First-principles data

Formula; Space group; Functional; Result
tetragonal GaFe2CuTe4; I-42m; HSE06; V/N 28.6 Å^3/atom
CuVF6; P-1; r²SCAN+U; "density ρ 3.89 g/cm^3; signed distance to the hull of all other phases (positive above) -23 meV/atom"